* InIr2Y in P6_3/mmc, hexagonal, +1.5% axial strain in the [1-100] direction: PET-MAD-S 1.6 (machine-learned potential) total energy per atom referenced to zero strain 1.533 meV/atom, axial stress under uniaxial loading (tensile positive) 1.676 GPa
* A-gadolinium oxide, biaxially strained by +1.5% in the (10-10) plane, cell otherwise fixed: MACE-MPA-0 (machine-learned potential) total energy per atom referenced to zero strain 5.733 meV/atom, average in-plane stress (σxx + σyy)/2 (tensile > 0) 4.097 GPa